Crystal & Symmetry & Case & Functional & Remark & Result \\
\hline
Sr6PtBi2 & P-62m & neutral Sr vacancy (11-fold site), 27-atom cell & r2SCAN & - & DOS within ~0.4 eV of E$_{F}$ 0.579 states/eV per atom \\
monoclinic TiNbN$_{2}$ & #10 & neutral vacancy on the Ti sublattice (site 1 of 2), cell size N$_{atoms}$ = 24 & OFR2 & - & DOS within ~0.4 eV of E$_{F}$ 0.417 states/eV per atom \\
hexagonal BaSrMg$_{12}$Zn$_{8}$ & #187 & - & r2SCAN & doubtful & DOS within ~0.4 eV of E$_{F}$ 0.353 states/eV per atom \\
FePd9Sn2 & P4/mmm & - & PBEsol & - & DOS within ~0.4 eV of E$_{F}$ 0.651 states/eV per atom; spin polarization P close to the Fermi level -14.95 %; highest spin moment of any atom 3.393 μ_B \\
cubic Nb$_{6}$MoRu & #200 & substitutional Ta impurity at the Nb site, on 1 of 24 sublattice sites & PBEsol & - & DOS within ~0.4 eV of E$_{F}$ 0.977 states/eV per atom \\
MgHfPt14 & P4/mmm & neutral Pt vacancy (site 4 of 5), 32-atom cell & MGGAC & - & DOS within ~0.4 eV of E$_{F}$ 0.896 states/eV per atom \\
rhombohedral Al$_{4}$Zr$_{2}$C$_{5}$ & #166 & substitutional Cl impurity at the C site (next to 3 Al and 3 Zr), on 1 of 20 sublattice sites & PBEsol & - & DOS within ~0.4 eV of E$_{F}$ 0.145 states/eV per atom \\
tetragonal SrNiSn$_{3}$ & #107 & substitutional Ca impurity at the Sr site, on 1 of 5 sublattice sites & r2SCAN & - & DOS within ~0.4 eV of E$_{F}$ 0.335 states/eV per atom \\